formula & space group & case & theory & remark & result \\
\hline
Cl-doped 2H-MoSe$_{2}$ (P63/mmc, 6.25% of Se sites substituted, 2.0×10²¹ cm⁻³) & - & bulk, neutral dopants in a periodic supercell, pristine r2SCAN+rVV10 lattice constants, 3m site symmetry & r2SCAN on r2SCAN+rVV10 geometries & not checked against measurements; another form is close in energy, and other methods may prefer it & spin-orbit correction to the Fermi energy measured from the conduction band minimum of the undoped host with rigid bands at the same electron density -0.002 eV \\
atom of hydrogen bound to the silicon-terminated (110) face of Mo$_{3}$Si already covered with 7.4 CH$_{3}$ units per square nanometer & - & 1.35 nm² surface supercell & rev-vdW-DF2 & the layer rearranges into a lower form than its reference & net adsorbate charge (Bader partitioning of the electron density) -0.38 e; adsorption-induced work function change -0.01 eV; highest harmonic wavenumber of the adsorbate 1258 1/cm \\
Al$_{3}$Sc & Pm-3m, No. 221 & Zr randomly substituted for Sc, defect-to-lattice-site ratio 2.9:100, corresponding to 12% of the scandium positions & LDA on PBEsol geometries & - & Fermi-level DOS per atom 0.33 states/(eV atom) \\
amorphous In-Ga oxide (In:Ga = 1:5) & - & Ga atom (bonded to 5 O; 3.47 Å from the defect) at an O vacancy holding one H (charge -1; as H on metal; the missing O was bonded to 1 In and 2 Ga; nearest metals Ga at 1.3 Å, Ga at 2.0 Å, In at 2.2 Å, Ga at 3.5 Å and Ga at 3.6 Å) & r2SCAN & such values missed their lab check; a learned potential made the glass; metals trap two of the electrons, and in HSE06 such forms are almost never as stable as charge +1 & ⁷¹Ga quadrupole coupling C_Q (eQV_zz/h) 10.9 MHz; EFG asymmetry parameter η 0.79 \\
monoclinic HfO$_{2}$ & P2$_{1}$/c, No. 14 & calcium–tantalum defect pair (Ca$_{\mathrm{Hf}}$–Ta$_{\mathrm{Hf}}$), lowest-energy configuration for each charge state & HSE06 & the pair may not be bound; the supercell may bias an open shell's anisotropy; a charge isn't stable at this strain; not checked against measurements & CTL (-2/-3) referenced to the valence band edge, cell volume changed hydrostatically by -1.5% 5.738 eV \\
amorphous In-Ga-Zn oxide (In:Ga:Zn = 2:3:1) & - & Ga atom (bonded to 4 O; to 5 O without the defect; 3.86 Å from the defect) at interstitial H (charge -1; as a hydroxyl; nearest metals Zn at 2.4 Å, In at 2.5 Å, In at 2.5 Å, Ga at 2.7 Å and Ga at 2.7 Å) & LAK on r2SCAN geometries & such values missed their lab check; a learned potential made the glass; metals trap two of the electrons, and in HSE06 such forms are almost never as stable as charge +1 & ⁷¹Ga quadrupole coupling C_Q (eQV_zz/h) -9.6 MHz \\
In-Ga-Zn oxide (amorphous, 3:1:2 metal atomic ratio) & - & In atom (bonded to 6 O; 3.26 Å from the defect) at an O vacancy holding one H (charge -1; as H on metal; the missing O was bonded to 1 In, 1 Ga and 2 Zn; nearest metals Ga at 2.0 Å, Zn at 2.1 Å, Zn at 2.1 Å, In at 2.5 Å and Ga at 3.3 Å) & r2SCAN & not checked against measurements; a learned potential made the glass; it may ionize in a larger cell; metals trap two of the electrons, and in HSE06 such forms are almost never as stable as charge +1; without the cell's charged background, about 0.2 eV higher per unit of positive charge; with the core hole its sign may differ & In 1s binding energy shift in the initial-state approximation, relative to the In mean in the pristine film -0.38 eV; In 1s binding energy shift without final-state effects, relative to the same atom in the absence of the defect -0.24 eV \\
(Sc, H)-codoped Pbcn HfO$_{2}$ with 6.25% of the cations replaced by Sc and 3.12% of the anions by H & - & zero pressure, one Hf$_{30}$Sc$_{2}$O$_{62}$H$_{2}$ SQS & r2SCAN+rVV10 & not checked against measurements & total energy difference with respect to the polar Pca2_1 polymorph 80.3 meV per formula unit \\
Si–C cleavage reaction Si(OH)F$_{2}$–CH$_{3}$ + F⁻ + NH$_{4}$⁺ in water (cluster model of low-k OSG) & - & 3 extra explicit H2O, [preassociated etchant] = 1 M, associative mechanism & LC-ωPBE-D3(BJ)/SMD//B3LYP-D4 & this method missed its lab check & effective activation Gibbs energy at 25 °C (maximum rise above the lowest preceding minimum, reactants included) 154.4 kJ/mol; log10(k$_{Eyring}$/s⁻¹) per bond at 25 °C with 1 mol/L pre-associated etchant -14.3 \\
gaseous Ni(N(CH3)2)(tmeda)Cl & - & tmeda: tetramethylethylenediamine & ωB97M-V//ωB97X-D3(BJ) & - & spin multiplicity M of the ground electronic state 3 \\
product complex of the gas-phase protolysis Rh(EtCp)(chd) + CH3OH → Rh(CH3O)(chd) + EtCpH & - & singlet; EtCpH: 1-ethylcyclopentadiene, chd: 1,3-cyclohexadiene & r2SCAN-D4//ωB97X-D3(BJ) & not checked against measurements & enthalpy change from the free reactants at 298 K 66.4 kJ/mol \\
monoclinic ZrO$_{2}$ & P2$_{1}$/c, No. 14 & substitutional iron on the zirconium site (Fe$_{\mathrm{Zr}}$), spin-polarized, total moment 5 μB at charge state -1 and 4 μB at charge state -2 & HSE06 + one-dimensional multiphonon theory & the carrier changes its orbital on the way; from an extrapolated curve; such values missed their lab check badly, and real capture can be far faster & direct non-radiative multiphonon capture cross-section for electrons at 300 K, defect initially in charge state -1 2.5e-20 cm²; direct non-radiative multiphonon capture cross-section for electrons at 150 K, defect initially in charge state -1 3.9e-21 cm²; direct non-radiative multiphonon capture cross-section for electrons at 450 K, defect initially in charge state -1 8.7e-20 cm²; C$_{n}$ (300 K, direct multiphonon capture, defect charge q = -1 before capture) 1.7e-13 cm³/s; E$_{a}$ of the electron capture cross section around 300 K, defect initially in charge state -1 0.08 eV \\
Si(001)-(2×1), bare except at the reaction site & - & reaction SiH2Cl* → SiH2* + Cl* (decomposition of an adsorbed fragment; the group's Cl moves to a surface Si atom that is three or more bonds from its site, and its Si atom bonds to a surface Si atom that is two bonds from its site) at the two atoms of one dimer (Ge-SiH2Cl and Ge-Cl), surface cell area 2.36 nm² & HSE06-D3(BJ)//r2SCAN+rVV10 & r2SCAN+rVV10 missed its lab check on barriers; a state with two lone dangling bonds may have a lower, spin-polarized form; the reference surface relaxed to a lower form & ΔE‡ 0.52 eV; ΔE‡_rev 1.06 eV \\
amorphous indium gallium oxide with an atomic In:Ga ratio of 1:2 & - & In atom (bonded to 5 O at 2.10 to 2.17 Å), quenched sample no. 5, free of defects & HSE06 on r2SCAN geometries & such values missed their lab check, which had only other elements; a learned potential made the glass & QCC C_Q for In-115 193 MHz \\
reaction Al(N(CH3)2)(acac)* → Al(N(CH3)2)* + acac* on Al/Cu-terminated θ-CuAl2(101) & - & acac: acetylacetonate & harmonic transition-state theory on RPBE//rev-vdW-DF2 & DFT didn't follow the whole path & log10(k$_{f}$/s⁻¹) at 200 °C 0.7; log10(k$_{f}$/s⁻¹) at 300 °C 2.9; log10(k$_{f}$/s⁻¹) at 400 °C 4.5; lg(k$_{rev}$/s⁻¹) at 300 °C, site-normalised, unit coverages 4.7 \\
hydroxylated (101) surface of α-cristobalite SiO$_{2}$, 4.9 OH nm⁻², all single silanols & - & reaction O-Fe(acac)2* + H2O → O-Fe(OH)(acac)* + Hacac (co-reactant's ligand exchange; following O-H* + Fe(acac)3 → O-Fe(acac)2* + Hacac; the grafted Fe is bonded to one O of the surface), surface cell area 1.63 nm² & transition-state theory on RPBE//r2SCAN+rVV10 & r2SCAN+rVV10 missed its lab check on barriers; a higher saddle may lie on the way; a lower path may exist & log10(rate/s⁻¹) per free site from the gas at 1 Torr, 100 °C -1.2; log10(rate/s⁻¹) per free site from the gas at 1 Torr, 200 °C -0.7; log10(rate/s⁻¹) per free site from the gas at 1 Torr, 300 °C -0.4; log10(rate/s⁻¹) per free site from the gas at 1 Torr, 400 °C -0.1; common logarithm of the rate constant in s⁻¹ for the adsorbed reactant to cross the barrier at 100 °C 6.3; common logarithm of the rate constant in s⁻¹ for the adsorbed reactant to cross the barrier at 200 °C 7.6 \\
initially bare NiSi(010), in the setting Pnma, whose b is the shortest axis, after adsorbing 10.6 O per nm² & - & reaction H2O(g) → O(surface) + H2(g), 1.13 nm² cell & r2SCAN+rVV10 & not checked against measurements; a rebuilt layer, which a real surface needn't reach; the starting surface has a lower form & mean energy change of the reaction on going from zero to this coverage -1.61 eV \\
SiF2I2 adsorbed on Mo/Si-terminated tetragonal MoSi2(110) & - & - & detailed balance with unit sticking on RPBE//rev-vdW-DF2 & the same calculation in rev-vdW-DF2 missed its lab check on binding energies & log10 of the desorption rate constant in s⁻¹ at 200 °C 9.7; log10 of the desorption rate constant in s⁻¹ at 300 °C 10.9; log10 of the desorption rate constant in s⁻¹ at 400 °C 11.7 \\
H interstitial near the interface of pseudomorphic Al$_{0.5}$Ga$_{0.5}$N with GaN(0001) & - & GaN side of interface 2, 5.1 Å in, N face (000-1) against Al$_{0.5}$Ga$_{0.5}$N, bonds to 1 N when q = +1, to 3 Ga when q = -1 & HISS & one site in one model; its depth differs with its charge; the same calculation in HSE06 missed its lab check & defect effective U parameter centered on charge state 0 -1.99 eV \\
an O vacancy with added 2 H near the interface of SiO2 on the polar faces of 4H-SiC & - & 2.6 Å into the amorphous SiO2 from interface 1, the Si face, (0001), of 4H-SiC against SiO2 & HSE06 & one site in one model; its rebonding leaves an atom further out short of a bond & spin-only total magnetic moment of the supercell, charge state +2 0.00 Bohr magnetons \\
the first intermediate in the aqueous cleavage of the Si-O bond of Si(OH)3-OSiH3 (a cluster model of SiO2) by acid hydrolysis with H3O⁺ & - & 4 further explicit waters, etchant at 1 mol/L, associative path; at this point: adduct & ωB97M-V/SMD//B3LYP-D4 & - & WBI of the Si–O bond to the leaving group 0.61; IAO net charge q(Si) of the central atom 1.89 e; IAO charge on the leaving O -1.04 e \\
clean RuAl(110) surface & - & C atom (bonded to 3 H and C) of intact adsorbed EtNH2, areal coverage of 1.00 per square nanometer & PBEsol ΔSCF on r2SCAN+rVV10 geometries & its lab check passed, but had no case like this & C 1s core-level binding energy (CLBE, Fermi-level reference, aligned to one measured peak) 284.86 eV \\
wurtzite GaN & - & fluorine–magnesium defect pair (F$_{\mathrm{N}}$–Mg$_{\mathrm{Ga}}$), charge -1, atom: Mg with 1 F at 1.91 Å and 3 N at 2.00 to 2.02 Å, part of the defect & PBEsol ΔSCF on r2SCAN geometries & such values missed their lab check, which had only other elements; the frozen core may make Mg's shifts 10 to 20% too large & Mg 2p core-level binding energy shift relative to substitutional Mg on the Ga site in charge state -1 0.59 eV \\
bimolecular gas-phase abstraction step Cl + W(CH$_{3}$)$_{6}$ → W(CH$_{2}$)(CH$_{3}$)$_{5}$ + HCl & - & - & r2SCAN-D4//ωB97X-D3(BJ) & the same calculation in ωB97M-V missed its lab check on transition metals' reaction enthalpies; a species has a lower, rearranged form & ΔH$_{r}$(T = 298 K) -42.1 kJ/mol \\
silicon dangling bond with two Si neighbors and one O neighbor, near the interface of an Al$_{2}$O$_{3}$/SiO$_{2}$ bilayer on Si(001) & - & 0.5 Å into the Si from interface 1, the upper (001) face of Si against SiO2, total charge 0, reaction: Si• + H2 → Si-H + H & HISS & one path at one site in one model; the released atom ends up bonded, not free; the same calculation in HSE06 missed its lab check & initial-state energy, E$_{IS}$, with the lone neutral dangling bond and H$_{2}$ in the gas phase as the energy zero 0.20 eV; saddle-point energy relative to the neutral dangling bond and H$_{2}$ at infinite separation 1.06 eV; FS energy referenced to the separated reactants, neutral dangling bond and gas-phase H$_{2}$ 0.33 eV \\
gas-phase protolysis Ru(acac)2(CO)2 + N2H4 → Ru(NH2NH)(acac)(CO)2 + Hacac & - & Hacac: acetylacetone (enol), acac: acetylacetonate & PW6B95-D3(BJ)//ωB97X-D3(BJ) & the same calculation in ωB97M-V missed its lab check on transition metals' reaction enthalpies & ΔH$_{r}$(T = 298 K) 62.0 kJ/mol \\
the reaction IrH(PF3)4* → IrH(PF3)3* + PF3* on Ir(111) precovered with 5.0 P per nm² & - & 1.61 nm² cell & rev-vdW-DF2 & this method missed its lab check on clean surfaces' barriers & transition-state energy relative to the adsorbed reactant 0.85 eV; E$_{TS}$ relative to the gas-phase reactant 0.29 eV \\
amorphous Ga-Zn oxide (Ga:Zn = 2:1) & - & H atom (of a hydroxyl; nearest O at 0.968 and 1.91 Å; its O has Ga at 1.89 Å (which has 5 O), Zn at 1.95 Å (4 O)) at interstitial H (charge +1; as a hydroxyl; nearest metals Zn at 2.4 Å, Ga at 2.4 Å, Ga at 2.6 Å, Zn at 2.6 Å and Ga at 2.8 Å) & r2SCAN & such values missed their lab check, which had only other elements; a learned potential made the glass; includes a lasting rearrangement of the glass & quadrupolar coupling C_Q(²H) 0.281 MHz; EFG asymmetry parameter η 0.05 \\
zircon-type HfSiO$_{4}$ & - & substitutional germanium on the hafnium site (Ge$_{\mathrm{Hf}}$), spin-polarized, total moment 0 μB at charge state 0 and 1 μB at charge state -1 & DD-r2SCAN & one charge is never the lowest (negative U); such values missed their lab check & photon energy of vertical emission on electron capture at charge 0, if radiative 1.82 eV; optical ionization energy (vertical) for electron detrapping from charge -1 5.39 eV; vertical emission energy for recombination of a valence band hole with the defect in charge state -1 3.19 eV; vertical optical transition energy for hole ionization at q = 0 6.76 eV \\
thermal ALD of copper films on the Cu(111) substrate by sequential exposures to [Cu(acac)2] and (CH₃)₂NNH₂ & - & doses: 10 Pa for 2 s then 100 Pa for 10 s, with 5 s purges, acac: acetylacetonate & a mean-field microkinetic model on optB88-vdW//rev-vdW-DF2 (worse than guessing on published processes) & this model missed its lab check; the precursor already loosens a ligand as it lands; the model has no sink for the precursor's carbon, so any that stays limits growth; saturation is unsure, as dense layers rebuild the surface & ALD window lower temperature limit, 50–400 °C scan 325 °C \\
Si & Fd-3m, No. 227 & ordered alloy with N substituting for 1 of 16 Si atoms, cell formula Si$_{15}$N, SG R3m, charge 0, shear plane (111), shear direction [11-2], other σ$_{ij}$ = 0 & PBEsol & the structure may change to another form before the highest stress; the cell distorts with no load, and only one orientation of that was followed & shear component of the Cauchy stress at an imposed shear strain of 32.8% 3.83 GPa \\
InGaZnO$_{4}$ & P2/m, No. 10 & tin–vacancy defect pair (Sn$_{\mathrm{Ga}}$–V$_{\mathrm{Ga}}$), ordered cation arrangement, net magnetization 1 μB (q = -1), 0 μB (q = -2) & HISS & one charge is never the lowest (negative U); such values missed their lab check & emission linewidth at 0 K for electron capture by the -1 charge state 0.52 eV; FWHM at 0 K of the luminescence from hole capture by a centre of charge -2 0.42 eV \\